Calculated properties

| Crystal | Space group | System | Functional | Lowest ω_opt(Γ) (< 0 if imaginary) [1/cm] |
|---|---|---|---|---|
| Cu4ICl3 | P-43m | -3% biaxial strain in the (111) plane, other dimensions held | GFN1-xTB (tight binding) | 50.04 |